DFT results

We ran DFT-PBEsol on a dilute W solute in Zr3GaC2 (P6_3/mmc) and found that its solution energy of W on the Zr site is -0.02 eV, its solution energy of W on the Zr site at saturation is -0.02 eV and its volume change per W atom substituting for Zr is -9.0 Å^3.